* La2O3 in P6/mmm, +2% biaxial strain in the (0001) plane: GW (G0W0 from PBEsol) calculated lowest direct bandgap 3.293 eV [experiment: La2O3 (C-form, Ia-3): optical gap = 5.6 eV (film, onset of strong absorption, UV absorption edge)]
* 4H-SiC, +1% [0001] uniaxial strain, lateral dimensions fixed: GGA-PBE calculated lowest direct bandgap 3.311 eV [experiment: unstrained SiC (3C, F-43m): smallest direct gap = 6.0 eV (298 K)]
* β-Si3N4 in P6_3/m, starting from the P63 structure: PBE0 calculated lowest direct bandgap 6.769 eV [experiment: Si3N4 (γ, spinel, Fd-3m): band gap = 5.05 eV]
* ilmenite-type ZnGeO3, under an applied pressure of 4.5 GPa: DFT-LDA calculated lowest direct bandgap 2.840 eV
* Ge3Si7 in Cm, +2% biaxial strain in the (100) plane: GGA-PBE calculated lowest direct bandgap 0.889 eV
* Bi4Te3Se3, sheet: RPBE calculated lowest direct bandgap 1.261 eV
* marcasite-type RuTe2 in Pnnm, +3.6% uniaxial strain along [100], other dimensions held: WC (remark: doubtful: the gap is so narrow that the bands may be crossed or inverted) calculated lowest direct bandgap 0.876 eV
* O1 Zn1, 2D sheet: rVV10 calculated lowest direct bandgap 3.074 eV